Computed values

At the GGA-PBEsol level, a neutral As interstitial in Al7As4Sb3 [R3m] (42-atom cell) shows a maximum host-atom displacement of 1.151 angstrom. At the r²SCAN level, a neutral hafnium interstitial in FeB-type HfSi [Pnma] (32-atom simulation cell) shows a maximum host-atom displacement of 2.353 angstrom. According to r²SCAN, a neutral H interstitial in TiWMoC2 [R3m] (35-atom cell) has a maximum host-atom displacement of 0.086 angstrom. According to GGA-PBEsol, neutral interstitial oxygen in Na4BaS2Br2 [P4/mmm] (36-atom simulation cell) has a maximum host-atom displacement of 0.413 angstrom.